With PBE0-D3(BJ)/SMD//B3LYP-D4 with 12 explicit outer waters, we obtain for the formation of [Zn(C₂H₂N₃)(H₂O)₅]⁺ from [Zn(H₂O)₆]²⁺ and C₂H₂N₃⁻ with release of H₂O in aqueous solution (ligand, in any protonation state: 1,2,3-triazole) (remark: the same calculation in ωB97M-V/SMD missed its lab check; the method's mean absolute error on like measurements is 2.2 log units) a log K for binding at 25 °C of 5.7. Calculations on 2-dimethylaminoethanol adsorbed on α-cristobalite SiO2(101) with 4.9 single silanols per nm² (0.61 intact molecules per nm²) with rev-vdW-DF2//r²SCAN+rVV10 (remark: the same calculation in r2SCAN+rVV10 missed its lab check) yield an adsorption energy E_ads (negative = exothermic) of -1.15 eV. Calculations on interstitial N in cubic Y2O3 [Ia-3] with HSE06 (remark: a lower state may be missing; this method missed its lab check on levels) yield a ZPL (h⁺ capture at q = -1) of 3.00 eV, a lattice reorganization energy λ (h⁺ capture, initial q = -1) of 1.47 eV, a mean phonon energy of the q → q + 1 hole-capture transition with q = -1 of 77 meV, a Huang–Rhys factor S (lower bound, hole capture, q = -1) of 19.1, a classical barrier for nonradiative hole capture in charge state -1 of 0.40 eV and an Eem (radiative h⁺ capture, initial charge -1) of 1.53 eV. With r²SCAN with HSE06 band edges, we obtain for substitutional ruthenium on the yttrium site in YAG (Al₅Y₃O₁₂) [Ia3̄d, No. 230] (remark: a charge may not be stable; the carriers may be the host's own) a lower end of the stable charge-state range of -3 e. With r²SCAN, we obtain for an O atom (bonded to 1 In, 2 Ga and 1 Zn at 1.89 to 2.56 Å) in amorphous InGaZnO_x (In/Ga/Zn molar ratio 3/2/1) (quenched sample no. 1, free of defects) (remark: such values missed their lab check; a learned potential made the glass) a NQCC C_Q for ¹⁷O of 4.55 MHz and a quadrupolar asymmetry parameter ηQ of 0.37. With HSE06 on r²SCAN geometries, we obtain for a Ga atom (bonded to 4 O; 3.39 Å from the defect) at an O vacancy holding two H (charge 0; as two H on metals; the missing O was bonded to 1 Ga and 2 Zn; nearest metals Ga at 1.8 Å, Zn at 2.0 Å, Zn at 2.8 Å, In at 2.9 Å and Ga at 3.7 Å) in underdense amorphous InGaZnO₄ of density 4.75 g/cm³ (remark: such values missed their lab check; a learned potential made the glass) a ⁷¹Ga quadrupolar coupling constant C_Q of 23.1 MHz. With harmonic transition-state theory on RPBE//rev-vdW-DF2, we obtain for breakdown of CHCCCH₂CHC already adsorbed on iridium (111) into CCHCH₂CC* and CH* a base-10 logarithm of the forward reaction rate constant in s⁻¹ at 200 °C of 0.4, a base-10 logarithm of the forward reaction rate constant in s⁻¹ at 300 °C of 2.6, a base-10 logarithm of the forward reaction rate constant in s⁻¹ at 400 °C of 4.2 and a log10 kb (s⁻¹ per site, unit coverages) at 300 °C of 0.7. Calculations on the reaction C3H7Cl2OSi* + H* → C3H8Cl2OSi at a full inhibitor layer of trichloro(propyl)silane (bound by Si(nPr)Cl3 + H* → SiC3H7Cl2* + HCl; 2.5 per nm²) on amorphous HfO₂ surface bearing 6.7 OH groups per nm² (cell footprint 1.19 nm²) with HSE06-D3(BJ)//r²SCAN+rVV10 (remark: r2SCAN+rVV10 missed its lab check on layers' densities and losses; one patch of a glass that a learned potential made) yield an activation energy of 1.14 eV, an energy of reaction to the adsorbed products of 1.09 eV, a reaction energy including product desorption of 2.68 eV and a byproduct desorption energy, E_des of 1.59 eV. Calculations on gaseous Cd(OH)2⁺ (doublet, cation of: dihydroxocadmium) with ωB97X-D3(BJ) yield a shortest Cd–O bond length (central atom to ligand) of 1.926 Å, a longest centre–ligand distance r_max(Cd–O) of 2.171 Å and a bond angle ∠(O–Cd–O) of 175 deg. With optB88-vdW//rev-vdW-DF2, we obtain for the reaction HCOOH* → HCO* + OH* on Rh(111) precovered with 9.9 CO per nm² (1.01 nm² cell) (remark: not checked against measurements) a surface reaction energy ΔE, each adsorbate in its own cell of 0.83 eV. With rev-vdW-DF2, we obtain for the reaction PhEt* + O* → cyclo[C(CHCH3)CHCHCHCHCH]* + OH* on Mo(110) (PhEt: ethylbenzene) a length of the breaking C-H bond in the transition state of 1.48 Å, a H-O bond length in the transition state (forming bond) of 1.20 Å, an imaginary frequency of the transition state (magnitude, rigid slab) of 1221 cm⁻¹, a net Bader charge of the adsorbate at the transition state of -1.88 e and a ZPE difference between transition state and initial state of -0.13 eV. With r²SCAN+rVV10 + spin-orbit coupling, we obtain for the H adatom defect in free-standing monolayer h-BN (remark: such values missed their lab check) a (+/0) defect level above the top of the valence band of 1.97 eV, an ε(+1/0) − E_vac of -4.07 eV, an acceptor ionization energy (0/−) of 2.38 eV and an ε(0/-1) − E_vac of -3.66 eV. Calculations on an inhibitor layer of butanethiol (bound by BuSH + OH* → C4H9S* + H2O) on amorphous WO3 with 4.1 OH per nm² (a model of tungsten's native oxide) (1.46 nm² cell) with ωB97M-V//r²SCAN+rVV10 (remark: r2SCAN+rVV10 missed its lab check on layers' densities and losses; one patch of a glass that a learned potential made; this layer may not form) yield a reaction energy per additional molecule on increasing the coverage from 0 to 0.7 nm⁻² of -0.11 eV, a reaction energy per additional molecule on increasing the coverage from 0.7 to 1.4 nm⁻² of 0.12 eV, a reaction energy per additional molecule on increasing the coverage from 1.4 to 2 nm⁻² of 0.10 eV, a reaction energy per additional molecule on increasing the coverage from 2 to 2.7 nm⁻² of 0.30 eV and a reaction energy per additional molecule on increasing the coverage from 2.7 to 3.4 nm⁻² of 0.36 eV. Calculations on the second transition state in the aqueous cleavage of the Si-H bond of Si(OSiH3)(SiH3)2-H (a cluster model of silicon's native oxide) by HF (3 further explicit waters, etchant at 1 mol/L, associative path; at this point: Si-H breaks and H transfer) with ωB97M-V/SMD//B3LYP-D4 yield a Wiberg bond order between the central Si and the leaving H of 0.38, an IAO partial charge of the central Si of 0.95 e and an IAO atomic charge on the departing H atom of -0.32 e. Calculations on the aluminum self-interstitial in orthorhombic Al-Ti compound Al₂Ti [Cmmm, No. 65] (near-⟨100⟩ Al-Al dumbbell on the Al sublattice, a axis shorter than b) with r²SCAN + dilute-defect thermodynamics with r²SCAN vibrations (remark: not checked against measurements; uses lower magnetic states in which it wasn't relaxed) yield a base-10 logarithm of the equilibrium number of defects per lattice site at 400 °C in the stoichiometric compound of -27.3, a log10 of the equilibrium defect concentration per lattice site at 400 °C with 0.2 at.% excess Al of -25.3 and a log10 of the equilibrium defect concentration per lattice site at 400 °C with 0.2 at.% excess Ti of -29.2. Calculations on the gas-phase dissociative electron attachment e⁻ + W(tBu)F5 → WF5⁻ + tBu with ωB97M-V//ωB97X-D3(BJ) (remark: not checked against measurements) yield a thermochemical threshold at 0 K of -0.68 eV. Calculations on a shorted MFM stack of VN(110)/o-Hf₀.₅Zr₀.₅O₂(001) (Pca21)/VN(110) (8 cation planes thick, ordered alloy, rock-salt VN strained to fit the film, single domain, polarization counted from cubic fluorite) with RPBE on r²SCAN+rVV10 geometries (remark: the same calculation in HSE06 missed its lab check; the electrode is strained by up to 6.4%; an electrode reconstructed; an interface reacted) yield an electron Schottky barrier height with polarization pointing away from the interface of 1.73 eV, an n-type Schottky barrier with polarisation pointing towards the interface of 1.45 eV, a p-type Schottky barrier with polarisation pointing away from the interface of 2.44 eV and a hole barrier Φh at the interface with positive bound polarization charge of 2.72 eV. With RPBE//rev-vdW-DF2, we obtain for the elementary step Al(CH₃CH(CH₂)CH₃)F* → CH₃CH(CH₂)CH₃* + AlF* on Al₃Ti(110) (Al termination) (remark: this method puts whole depositions too far uphill) a surface reaction energy ΔE, each adsorbate in its own cell of 0.53 eV. Calculations on (1,3-cyclohexadiene)(p-cymene)ruthenium adsorbed on clean (0001) facet of Ru (cell footprint 1.01 nm²) with transition-state theory on r²SCAN+rVV10 (remark: crowded by its periodic images; the adsorbed molecule has a nearly broken bond) yield an Arrhenius activation energy of molecular desorption at 250 °C of 3.45 eV, a log10(A_des / s⁻¹) for molecular desorption at 250 °C of 19.3, a log10 of the rate constant for non-dissociative desorption in s⁻¹ at 150 °C of -21.8, a log10 of the rate constant for non-dissociative desorption in s⁻¹ at 250 °C of -13.9, a log10 of the rate constant for non-dissociative desorption in s⁻¹ at 350 °C of -8.6 and a log10 of the rate constant for non-dissociative desorption in s⁻¹ at 450 °C of -4.8. Calculations on wurtzite Ga₀.₇₅Sc₀.₂₅N alloyed with In at 2.08% of the cation sites (fully relaxed Ga₃₅Sc₁₂InN₄₈ supercell, one special quasi-random structure) with PBEsol (remark: not checked against measurements) yield a basal-plane static dielectric constant at fixed strain of 11.04 and a c-axis static dielectric constant, strain-clamped of 13.25. Calculations on NH₃ on C-type (bixbyite) In₂O₃(111) after fluorination to 10.1 F per square nanometre (0.56 intact molecules per nm²) with r²SCAN+rVV10 (remark: one of several forms of this termination; a bond of the surface opens) yield an adsorption-induced deformation energy of the surface of 0.51 eV, an E(adsorbate in adsorbed geometry) − E(relaxed free adsorbate) of 0.02 eV, an interaction energy of adsorbate and substrate frozen in their adsorbed geometries of -2.32 eV, a nonlocal dispersion component of E_ads of -0.18 eV, a zero-point vibrational energy difference upon adsorption of 0.14 eV and a highest harmonic wavenumber of the adsorbate of 3579 cm⁻¹. With r²SCAN, we obtain for a single N₂ molecule in an interstitial position in amorphous 2:1 In-Ga oxide (at a site beside a void where it rests at charge 0 as an N2 molecule, with N bonded to Ga at 2.32 Å, and N bonded to In at 2.41 Å, Fermi level at the conduction band minimum, against N2 gas) (remark: a learned potential made the glass; not checked against measurements; without dispersion; one site in one model) an energy required to form the defect in charge state 0 of 2.13 eV. With ωB97M-V/SMD//B3LYP-D4 with 12 explicit outer waters, we obtain for Fe(C₂O₄)(H₂O)₄⁺ (aq) (octahedral, sextet, ligand bound by 2 carboxyl O; ligand, in any protonation state: oxalate) a total IAO charge on the outer water molecules of 0.52 e. Calculations on the CoSi(100) slab with one Cl atom substituted at the Si site 0.6 Å below its Co/Si-terminated surface (structural relaxation displaces chlorine from the site) with rev-vdW-DF2 yield a height h of Cl above the top atoms of the bare surface of 1.16 Å, a deviation of the chlorine atom from the regular lattice position of 2.02 Å, a shortest Cl–Co distance of 2.22 Å, an atoms-in-molecules (AIM) charge of chlorine of -0.52 e and a greatest distance moved by a host atom of 0.12 Å.